Calculated properties

r2SCAN+rVV10 predicts that 3R-ZrCl2 [R3m] has a 11 component of the elastic stiffness tensor in Voigt notation of 145 GPa, a 12 component of the elastic stiffness tensor in Voigt notation of 27.9 GPa, a 13 component of the elastic stiffness tensor in Voigt notation of 11.7 GPa, a 33 component of the elastic stiffness tensor in Voigt notation of 39.8 GPa, a 44 component of the elastic stiffness tensor in Voigt notation of 9.1 GPa and a 14 component of the elastic stiffness tensor in Voigt notation of 2.2 GPa. r2SCAN meta-GGA gives In2Ga5Sn2 [C2/m] a mean atoms-in-molecules (AIM) charge on In of 0.21 e, a mean atoms-in-molecules (AIM) charge on Ga of -0.10 e and a mean atoms-in-molecules (AIM) charge on Sn of 0.03 e. r2SCAN meta-GGA gives cubic K2SiF6 [No. 225] a mean atoms-in-molecules (AIM) charge on K of 0.92 e, a mean atoms-in-molecules (AIM) charge on Si of 3.41 e and a mean atoms-in-molecules (AIM) charge on F of -0.87 e. r2SCAN+rVV10 gives monoclinic CuGaTeSe [No. 9] an occupied Te 5s band centre relative to the VBM of -11.84 eV, a 5p orbital population per Te atom (occupied states) of 4.4, an occupied Te 5p band centre relative to the VBM of -3.35 eV, a 4p orbital population per Se atom (occupied states) of 4.6 and an occupied Se 4p band centre relative to the VBM of -4.03 eV.